Computed values

formula & space group & functional & density [g/cm³] & energy above competing phases [meV/atom] & cohesive energy [eV/atom] \\
\hline
orthorhombic Zr$_{2}$WO$_{4}$(PO$_{4}$)$_{2}$ & - & DFT (r2SCAN) & 3.83 & 5 & 6.44 \\
RbHfAsS & No. 14 & DFT (r2SCAN) & 5.99 & 28 & 4.56 \\
LiYS$_{2}$ & No. 12 & r2SCAN+rVV10 & 3.29 & 44 & 5.12 \\
BaCdO$_{2}$ & No. 154 & DFT (r2SCAN) & 5.97 & 65 & 4.19 \\